Calculations on a surface Ru atom (bonded to 2 H and 9 Ru, and to O of the adsorbate; level with the adsorbate-free surface's top heavy atom) beside intact adsorbed SO2 on Ru(0001) with 1 ML of H in fcc sites (θ = 0.99 nm⁻²) with RPBE ΔSCF on r2SCAN+rVV10 geometries (remark: a bond of the surface opens) yield a Ru 3d5/2 BE (vs. E_F, one-point calibration to experiment) of 279.98 eV and a Ru 3d5/2 chemical shift referenced to the substrate's own Ru 3d5/2 line of -0.02 eV.